Simulation summary

With r2SCAN, we obtain for interstitial C in alpha-Al2O3 (space group R-3c) (net spin 1 μB at charge +1 and 0 μB at charge 0, in a metastable form at charge 0) (remark: one charge is never the lowest (negative U); this method missed its lab check) a (0/+) donor level above the valence band of 3.50 eV and a (0/+) donor level below the conduction band of 3.65 eV.
With DD-r2SCAN, we obtain for Al on C's site in C (space group Fd-3m) (in its lowest form at each charge) a (−/0) acceptor level above the valence band of 1.02 eV, a d(E$_T$ − E$_V$)/dp, 0/-1 level of 0 meV/GPa and a pressure coefficient of the depth of the (0/-1) charge transition level below the conduction band edge of 5 meV/GPa.